Within r2SCAN, rhombohedral Pd3 Te2(011̄2) surface (space group R32, #155) (half a layer of Pd termination above Pd and Te) is found to have a mean surface energy of 0.62 J/m² and a mean tensile surface stress averaged over directions of 0.8 N/m.